Simulation summary

PBEsol predicts that the Si(001) surface with 1 added Al and 3 added H (configuration 885743) has an energy from the start of -1.66 eV.